When a (112̄0)-oriented surface of CInTi₂ [P6₃/mmc] (6.2 Å film) is calculated with GGA-PBEsol, the mean NN distance is 2.248 Å, the slab thickness between the outermost nuclei is 4.529 Å and the shortest interatomic distance d_min is 1.978 Å.